[r2SCAN on HSE06 geometries] rutile GeO2 in P42/mnm, vanadium (V, which isn't a vacancy) on Ge's site, charge -1, spin 1, about D2h symmetry, nucleus: O with 2 Ge at 1.84 to 1.85 Å and 1 V at 1.97 Å, 1.97 Å from the atom with the most spin, mean of 4 alike: atomic spin population (Voronoi partitioning) = 0.028 electrons
[HSE06] HfZrO4 in Pc, Cr on Hf's site, polar orthorhombic phase, Hf and Zr in alternate (001) planes, charge -2, spin 2, about C1 symmetry, nucleus: Hf with 7 O at 2.04 to 2.29 Å, 3.69 Å from the atom with the most spin: atomic spin population (Voronoi partitioning) = 0.005 electrons, atomic d spin population ρ_d (PAW sphere) = 0.005 electrons
[PBEsol on HSE06 geometries] ZrSiO4 in I41/amd, F on O's site next to a vacancy of O, charge -2, spin 1/2, about Cs symmetry, nucleus: Si with 2 O at 1.73 Å and 1 Zr at 2.52 Å, 2.52 Å from the atom with the most spin: atomic spin population (Voronoi partitioning) = 0.184 electrons
[DD-PBE0 on HSE06 geometries] cassiterite (stannic oxide), point defect Co_Sn, charge +1, spin 1, about C2v symmetry, nucleus: Sn with 6 O at 2.06 to 2.09 Å, 3.15 Å from the atom with the most spin, mean of 2 alike (remark: the ground state is unsure): atomic spin population (Voronoi partitioning) = -0.002 electrons
[PBEsol on HSE06 geometries] monoclinic HfO2 in P21/c, Y on Hf's site next to interstitial H, charge -1, spin 1/2, about C1 symmetry, nucleus: Hf with 7 O at 2.04 to 2.26 Å, 5.64 Å from the atom with the most spin (remark: this charge is never the stable one): atomic spin population (Voronoi partitioning) = 0.013 electrons
[HSE06] aluminum nitride (AlN), Mg_Al–Be_Al center, charge 0, spin 1, about C1 symmetry, nucleus: Al with 4 N at 1.83 to 1.89 Å, 1.89 Å from the atom with the most spin: atomic spin population (Voronoi partitioning) = -0.002 electrons, s-projected spin magnetization within the atom's PAW sphere = -0.003 electrons, net p-electron spin within the atom's projector augmented-wave sphere = -0.005 electrons, atomic d spin population ρ_d (PAW sphere) = 0.004 electrons
[r2SCAN on HSE06 geometries] diamond cubic Si in Fd-3m, interstitial Re, charge 0, spin 1/2, about D2 symmetry, nucleus: Si with 4 Si at 2.35 to 2.39 Å and 1 Re at 2.72 Å, 2.72 Å from the atom with the most spin, mean of 2 alike, the higher in axial coupling's size of 2 such: atomic spin population (Voronoi partitioning) = 0.005 electrons
[PBEsol on HSE06 geometries] zinc blende Si0.5Ge0.5, point defect Mn_Si, an ordered alloy, charge 0, spin 3/2, about C3v symmetry, nucleus: Ge with 3 Si at 2.38 Å and 1 Mn at 2.45 Å, 2.45 Å from the atom with the most spin (remark: may be spin-contaminated; sensitive to the k-mesh): atomic spin population (Voronoi partitioning) = 0.040 electrons